Simulation summary

Task: estimate the GGA-PBE result for monoclinic GaAuTe2 in C2/m.
Answer: density 8.676 g/cm³, mean distance to the nearest neighbour 2.914 Å, lattice constant a 7.208 Å, lattice constant b 4.156 Å, lattice constant c 7.082 Å and β of the conventional cell 109.7 °

Q: What does PBE+D3(BJ) give for rhombohedral Sb2SeTe2 in R3m?
A: The density is 6.494 g/cm³, the mean distance to the nearest neighbour is 2.953 Å, the lattice constant a is 4.190 Å, the lattice constant c is 29.15 Å and the shortest distance from Sb to another atom is 2.842 Å.

Task: estimate the GGA-PBE result for B1 HfN.
Answer: density 13.63 g/cm³, mean distance to the nearest neighbour 2.272 Å, lattice constant a 4.544 Å and mean distance from the Hf site to its 6 nearest neighbours 2.272 Å
Experiment gives HfN (Fm-3m) a density of 14 g/cm³ (theoretical density) and a = 4.52 Å (fcc).

Task: estimate the GGA-PBE result for Ca3BaS in Pm-3m.
Answer: density 2.461 g/cm³, mean distance to the nearest neighbour 3.142 Å, lattice constant a 5.803 Å and mean distance from the Ba site to its 12 nearest neighbours 4.103 Å